formula	symmetry	system	method	remark	result
ordered Mg0.5Zn0.5Se	Cm, No. 8	-0.8% (100) biaxial strain	LAK	-	me* 0.20 m_0
RuNi	P3m1, No. 156	-	RPBE	doubtful: it includes the strain energy of another functional's geometry	enthalpy of formation 0.14 eV per atom
Ni3SO6	R3, No. 146	-	PBEsol	-	calculated energy gap 0.36 eV
Ge2SiN4	Imma, No. 74	applied [001]–[100] shear of +1.8%	PBEsol	doubtful	reciprocal of the direction-averaged inverse hole effective mass 0.924 m_0
W3S4Se2	-	2D sheet, uniaxially strained by -3% along a shortest lattice vector	PBEsol	-	a-axis lattice constant 3.092 Å; lattice constant b 16.64 Å; average nearest-neighbor distance 2.413 Å; geometric thickness (center to center of the outermost atoms) 3.331 Å; minimum first-shell coordination distance d_min of W 2.384 Å; longest W–neighbour distance in the first coordination sphere 2.534 Å
CrFeBr4	-	2D sheet	PBEsol	not the ground state	average nearest-neighbor distance 2.560 Å; geometric thickness (center to center of the outermost atoms) 2.967 Å; a-axis lattice constant 3.670 Å; lattice constant b 6.335 Å; mean Cr-site bond distance (CN = 6) 2.566 Å
SrPbTi2O6	Fm-3m, No. 225	-	PBE	-	V/N 12.4 Å³/atom
ordered In0.5Ga0.25Sc0.25N	I-4, No. 82	-	PBEsol	doubtful	reciprocal of the direction-averaged inverse hole effective mass 2.830 m_0